At the HSE06 hybrid DFT level, SrGa2As2 in P63/mmc shows a calculated lowest direct bandgap of 0.36 eV.
At the HSE06 hybrid DFT level, K2BrCl in R-3m shows a calculated lowest direct bandgap of 5.87 eV.
According to r2SCAN+rVV10 with independent particles and HSE06's gap, at 589 nm, Br₃Cl₂F₃ in P1 has a birefringence at 589 nm (if below the direct band gap) of 0.954 and a refractive index at 589 nm (for photon energies below the direct gap) of 2.08.
According to r2SCAN meta-GGA, MgIn2Se4 in R-3m has a clamped-ion dielectric permittivity ε(∞) of 6.09, a lowest zone-centre optical mode frequency of 25 cm⁻¹ and an ω_max(Γ) with LO–TO splitting of 287 cm⁻¹.